At the r²SCAN on r²SCAN+rVV10 geometries level, a surface Ta atom (bonded to 10 Ta, and to 2 N of the adsorbate; 0.1 Å below the adsorbate-free surface's top heavy atom; one of 2 alike) beside reacted N2O (split into N2 (on Ta) and O (on Ta)) on clean Ta(110) surface (coverage = 0.81/nm2) (remark: other products may be lower) shows a Bader charge of Ta (ground state) of 0.50 e and a Bader charge of Ta (with the core hole, counting its charge) of -0.18 e.